## wurtzite GaN in P6₃mc, (v_N–Li_Ga) defect complex, overall spin moment 0 μB when the defect charge is +1, 1 μB when it is 0
DD-r²SCAN results
remark: one charge is never the lowest (negative U); such values missed their lab check
E_em for electron capture at q = +1 (vertical, if radiative): 1.05 eV
Franck-Condon photoionization energy for electron release from charge 0: 3.06 eV
E_em^vert (h⁺ capture, initial q = 0): 0.63 eV
vertical photoionization energy for hole emission from charge state +1: 2.64 eV

## the gas-phase dissociative electron attachment e⁻ + TeMe(SMe) → Te(SMe)⁻ + CH3
PBE0-D3(BJ)//ωB97X-D3(BJ) results
remark: not checked against measurements
thermochemical threshold at 0 K: 0.25 eV

## V_O near the a-Al₂O₃/a-In₃GaZn₂O₈ interface, 1.4 Å from interface 2 in a-Al₂O₃, coordinated by 3 Al
TASK results
remark: one site in one model; a nearby site is lower; a lower state of another sort isn't counted; includes a wider rearrangement of the stack; not converged with the cell's size; a lower structure may be missing; the same calculation in HSE06 missed its lab check
effective correlation energy U for defect charge q = +1: -0.15 eV

## Mo on Ta's site in amorphous Ta36Si14N50, mean over sites
RPBE on r²SCAN geometries results
remark: not checked against measurements; a learned potential made the glass; only 1 site gave a value
E_sub (vs. bulk Mo and bulk Ta): 0.63 eV

## homoepitaxial Ir cluster of 2 atoms on Ir(111), lowest-energy 2D structure, lying flat
r²SCAN+rVV10 results
smallest Ir-Ir separation within the cluster: 2.43 Å
min. distance to a surface iridium atom: 2.44 Å
total Bader charge of the cluster: -0.09 e
cluster net spin magnetic moment from Hirshfeld analysis: 0.6 μB
adhesion energy of the cluster to the support, without cluster relaxation energy (positive = attractive): 7.88 eV

## amorphous SiO2 with 4.1 OH per nm², band of the bend of CH bonded to two C and Hf (mixed with the C-C stretch of CH bonded to two C and Hf; the 2nd highest in wavenumber of 5 such; 2 modes per cell) at the reacting site before the step O-H* + O-Hf(C5H5)(NMe2)2* → (O)2Hf(C5H5)(NMe2)* + HNMe2 (earlier: HfCp(NMe2)3 binds at O-H and loses NMe2 as HNMe2), 1.5 nm² cell
rev-vdW-DF2 results
remark: such values missed their lab check in r2SCAN+rVV10; one small patch, and a learned potential made the glass
intensity-weighted band center in the harmonic approximation: 1055 cm⁻¹

## Si₀.₅Ge₀.₅(100)-(2×1) with its dimer atoms each bearing one F, etch step (*Ge)2GeF2 + H(g) → (*Ge)GeHF2 + *Ge• (H• breaking the Ge-Ge back bond; once the site has reacted with 1 F2), cell area 1.22 nm²
r²SCAN+rVV10 results
remark: its electronic state is in doubt; one random arrangement of the alloy
length of the Ge–H bond formed in the reaction, in the product geometry: 1.52 Å

## fluorinated monoclinic HfO2(-111), with 18.3 F per nm², surface Hf atom (bonded to 3 O and 4 F, and to O of the adsorbate; 2.2 Å below the adsorbate-free surface's top heavy atom) beside intact adsorbed RuO4, coverage 0.76 per nm²
r²SCAN ΔSCF on r²SCAN+rVV10 geometries results
remark: its lab check passed, but had no case like this; the surface is metastable, as it has a lower form; a bond of the surface opens; less sure for a transition metal in a compound
Hf 4f7/2 binding energy shift relative to the substrate peak: 1.03 eV
initial-state contribution to the Hf 4f7/2 core-level shift relative to the substrate peak: 0.82 eV
final-state component of the Hf 4f7/2 CLS (referenced to the substrate line): 0.21 eV

## aqueous cleavage of the Si-O bond of Si(CH3)3-OSiH3 (a cluster model of a low-k organosilicate) by water (helped by F⁻), direct reaction in 1 M etchant without forming an adduct, 3 extra explicit solvent waters
r²SCAN-D4/SMD//B3LYP-D4 results
remark: this method missed its lab check
ΔG‡(25 °C, largest rise from reactants or any earlier minimum): 111.7 kJ mol⁻¹
common logarithm of the transition-state theory (TST) rate per bond per second in 1 molar etchant at 25 °C: -6.8

## zinc-blende SiC, H_C, charge state +3
DFT (r2SCAN) results
remark: rough, as an atom is too loosely held to be harmonic
smallest eigenvalue of the on-site force-constant matrix of H: 1.6 eV/Å²
intermediate principal on-site spring constant k_mid of hydrogen: 1.6 eV/Å²
H self-force constant along the stiffest principal axis: 2.8 eV/Å²

## low-density a-InGaZnO₄ model with ρ = 5.24 g·cm⁻³, O atom (neighbours In at 2.09 Å (which has 4 O), Zn at 2.13 Å (5 O), In at 2.14 Å (4 O), Zn at 2.15 Å (4 O); 3.6 Å from the defect) at an O vacancy (charge +1; the missing O was bonded to 1 In, 1 Ga and 1 Zn; nearest metals In at 1.8 Å, Zn at 2.1 Å, Ga at 2.8 Å, In at 3.0 Å and Ga at 3.3 Å)
LAK on r²SCAN geometries results
remark: a learned potential made the glass; this form is never the stable one in HSE06
spin-up minus spin-down s-electron count in the atomic PAW sphere: 0.006 electrons
p-orbital spin population in the atom's PAW sphere: 0.056 electrons

## adsorbate-free Mo (110) facet, intact adsorbed SiMe3(OEt), 0.89 nm⁻² coverage
r²SCAN on r²SCAN+rVV10 geometries results
Φ_(surface+adsorbate): 3.31 eV

## lone Ir adatom at a square-microfaceted A step on Rh(111)
transition-state theory on RPBE with PBEsol's prefactor results
remark: the same calculation in r2SCAN+rVV10 missed its lab check on barriers; the adatom is metastable, as it's lower once it enters or rearranges the surface
single-path rate of adatom descent at the step via the hopping mechanism at 25 °C: 75 s⁻¹
single-path rate of adatom descent at the step via the hopping mechanism at 100 °C: 9300 s⁻¹
single-path rate of adatom descent at the step via the hopping mechanism at 250 °C: 2.2e+06 s⁻¹
single-path rate of adatom descent at the step via the hopping mechanism at 400 °C: 4.7e+07 s⁻¹

## amorphous GaZnO_x (Ga/Zn = 5/1), Ga atom (neighbours O at 1.89, 1.89, 1.91 and 1.93 Å; nearest metal Ga at 3.03 Å; 4.75 Å from the defect) at an O vacancy (charge +1; the missing O was bonded to 2 Ga and 1 Zn; nearest metals Ga at 1.7 Å, Ga at 2.5 Å, Zn at 2.8 Å, Ga at 3.4 Å and Ga at 3.6 Å)
LAK on r²SCAN geometries results
remark: not checked against measurements; a learned potential made the glass; it may ionize in a larger cell; the isotropic part lacks core polarization; this form is never the stable one in HSE06
a_iso for ⁶⁹Ga: 687 MHz
⁶⁹Ga hyperfine tensor eigenvalue closest to zero: 659 MHz
⁶⁹Ga hyperfine coupling A_yy (intermediate-magnitude principal value): 662 MHz
largest-magnitude principal component of the gallium-69 hyperfine interaction: 741 MHz

## β-Si₃N₄, P_N, charge +1, spin 1/2, on the N site with 3 Si at a mean 1.73 Å, about C3h symmetry, nucleus: N with 3 Si at 1.71 to 1.74 Å, 2.99 Å from the atom with the most spin, mean of 6 alike
PBEsol on HSE06 geometries results
remark: this charge is never the stable one
a_iso(¹⁴N): 1.36 MHz
dipolar hyperfine coupling T of ¹⁴N (A∥ = A_iso + 2T): 0.77 MHz
quadrupolar coupling constant C_Q for nitrogen-14: -2.00 MHz
Voronoi spin population of the atom: 0.013 electrons

## polar orthorhombic (Pca21) Hf0.5Zr0.5O2 with Ge on 6.25% of the cation sites, (001) film at -2% biaxial strain, one quasi-random Hf15Zr15Ge2O64 cell
DFT (PBEsol) results
remark: not checked against measurements
a lattice parameter: 5.162 Å
lattice constant b: 4.914 Å
unit-cell parameter c: 5.110 Å

## gas-phase reaction SiI3OC(CH3)(CHC(CH3)(O)) → CH3CCC(CH3)O + SiI3OH
transition-state theory on ωB97M-V//PBE0-D3(BJ) with Lindemann falloff results
remark: this method missed its lab check on main-group rates
log₁₀ of the unimolecular rate constant k_uni (s⁻¹) at 300 °C in 100 Pa of N₂: -13.6

## w-CoO(0001) with a bridging OH density of 5.7 × 10¹⁴ cm⁻² (Co native oxide model), reaction RuCp2 → C10H9Ru* + H* (by C-H scission, and then H2O leaves to the gas, taking the surface's OH with it; RuCp2 = bis(cyclopentadienyl)ruthenium), supercell area of 1.40 nm²
HSE06-D3(BJ)//r²SCAN+rVV10 results
remark: r2SCAN+rVV10 missed its lab check on barriers; a higher saddle may lie on the way; an unconfirmed saddle
activation energy from the adsorbed state: 0.84 eV
energy of the transition state with respect to the separated reactants: 0.07 eV

## amorphous multicomponent oxide with In, Ga and Zn cations in a mole ratio of 4:2:3, O atom (bonded to 2 In and 1 Ga; 2.85 Å from the defect) at an O vacancy (charge 0; the missing O was bonded to 3 In and 1 Zn; nearest metals In at 1.8 Å, Zn at 1.8 Å, In at 2.5 Å, In at 3.1 Å and Zn at 3.6 Å)
LAK on r²SCAN geometries results
remark: such values missed their lab check; a learned potential made the glass
¹⁷O quadrupole coupling C_Q (eQV_zz/h): 3.91 MHz

## surface reaction SiClN(C(CH₃)(NCH(CH₃)₂))(CH(CH₃)₂)(ads) → iPr-amd(ads) + SiCl(ads) on the Ni/Si termination of NiSi(111), iPr-amd: N,N'-diisopropylacetamidinate
harmonic transition-state theory on optB88-vdW//rev-vdW-DF2 results
remark: the same calculation in rev-vdW-DF2 missed its lab check on barriers
log10 of the reverse reaction rate per site in s⁻¹ at unit coverages and 300 °C: 0.1

## bare m-WO₃(001) surface, ordered monolayer of the phosphonic acid C2H7O3P (R-PO(OH)2 → RPO3H* + H*, R = ethyl, H* on a surface anion), molecules packed at 3.69 per nm², 2 to a cell
r²SCAN+rVV10 on rev-vdW-DF2 geometries results
remark: this kind of calculation missed its lab check; such changes were mostly too negative; protons moved, so the layer isn't quite the equation's product
ΔΦ (vacuum level shift, no band bending): -1.83 eV

## formation of Si(OH)₃(OOH) and SiH₄ from H₂O₂ and Si(OH)₃(SiH₃) in aqueous solution, 1 M undissociated species in pure water, implicit solvent only
ωB97M-V/C-PCM//B3LYP-D4 results
remark: checked against only a few measurements
change in Gibbs energy on reaction at 25 °C: -110.8 kJ mol⁻¹

## gas-phase proton-transfer reaction SiH(CH₃)₃ + N₂H₄ → SiH(CH₃)₂(NHNH₂) + CH₄
transition-state theory with Eckart tunneling on CCSD(T)//ωB97X-D3(BJ) results
remark: the same calculation in ωB97M-V missed its lab check on rates
log₁₀ of the rate coefficient in cm³ molecule⁻¹ s⁻¹ at 100 °C in the high-pressure limit: -41.4
log₁₀ of the rate coefficient in cm³ molecule⁻¹ s⁻¹ at 200 °C in the high-pressure limit: -35.7
log₁₀ of the rate coefficient in cm³ molecule⁻¹ s⁻¹ at 300 °C in the high-pressure limit: -31.8
log₁₀ of the rate coefficient in cm³ molecule⁻¹ s⁻¹ at 400 °C in the high-pressure limit: -29.1

## gas-phase dissociation IrMe(CO)4⁻ → Ir(CO)4 + CH3⁻
ωB97M-V//ωB97X-D3(BJ) results
remark: not checked against measurements
fragmentation energy at 0 K: 2.75 eV

## chlorine-on-oxygen substitutional defect in amorphous indium-gallium-zinc oxide (In:Ga:Zn molar ratio of 3:1:1), on a threefold-coordinated O site with In neighbors at 2.06, 2.06 and 2.17 Å in the pristine host
hybrid DFT (HSE06) results
remark: a learned potential made the glass; not checked against measurements; one site in one model; includes a lasting rearrangement of the glass
transition level ε(+/-) measured down from the CBM: -0.62 eV

## gas-phase reaction TeI2 + NH3 → TeI(NH2) + HI
transition-state theory on PBE0-D3(BJ)//ωB97M-V results
remark: not checked against measurements; the saddle lies below the separated products; the barrier from the reactants' complex may be much higher
log10 of the pseudo-first-order rate constant in s⁻¹ at 100 Pa of co-reactant and 200 °C: -4.9
log10 of the pseudo-first-order rate constant in s⁻¹ at 100 Pa of co-reactant and 300 °C: -3.7
log10 of the pseudo-first-order rate constant in s⁻¹ at 100 Pa of co-reactant and 400 °C: -2.8

## CH₃I adsorbed on the (111) facet of NiSi₂ with Si as the terminating layer
optB88-vdW//rev-vdW-DF2 results
remark: the same calculation in rev-vdW-DF2 missed its lab check
binding energy to the surface (negative if bound): -0.43 eV
reaction energy to form it from the gases CH₄, HI and H₂: 0.20 eV

## cubic NbRh₃ in Pm3̄m
r²SCAN + Boltzmann transport with electron-phonon scattering results
remark: this method missed its lab check on Hall coefficients for a constant mean free path
weak-field ordinary Hall coefficient at 295 K: 3.82 ×10⁻¹⁰ m³/C
Hall mobility limited by electron-phonon scattering at T = 295 K: 45 cm2/V·s

## the aqueous conversion of [Co(C6H4O2)2]²⁻ (distorted tetrahedral, quartet, ligand bound by 4 phenolic O) to [Co(C6H4O2)(C6H5O2)(OH)]²⁻ (tetrahedral, quartet, ligand bound by 3 phenolic O, protonated at phenolic O), balanced by liquid water; ligand, in any protonation state: catecholate
LC-ωPBE-D3(BJ)/SMD//B3LYP-D4 with no outer waters results
remark: not checked against measurements
ΔG° at 25 °C: 24.3 kJ mol⁻¹

## single Al adatom on monolayer MoS₂
DFT (PBEsol) results
remark: the same calculation in r2SCAN+rVV10 missed its lab check on metal adatoms
atomic adsorption energy with respect to the isolated atom (negative means binding): -1.668 eV

## LaIr2As2 in P4/nmm, r2SCAN structure
LAK results
v_F (Fermi-surface average): 5.07 ×10⁵ m/s

## gas-phase reaction SiCl3OCH3 → SiCl3O + CH3
a collision-limit estimate on ωB97M-V//PBE0-D3(BJ) with Lindemann falloff results
remark: not checked against measurements
log k upper limit (base 10, k in s⁻¹) at 300 °C and 100 Pa N₂: -18.9